DFT results

low-density amorphous InGaZnO$_{4}$ (4.75 g/cm³), O atom (neighbours Ga at 1.88 Å (which has 4 O), Ga at 1.91 Å (4 O), In at 2.29 Å (5 O); 2.28 Å from the defect) at an O vacancy (charge +2; the missing O was bonded to 2 In and 1 Ga; nearest metals In at 1.9 Å, In at 2.5 Å, Ga at 2.7 Å, Ga at 3.4 Å and In at 3.8 Å)
functional: LAK on r2SCAN geometries
remark: such values missed their lab check; a learned potential made the glass
¹⁷O quadrupolar coupling constant C_Q: 6.34 MHz
quadrupolar asymmetry: 0.58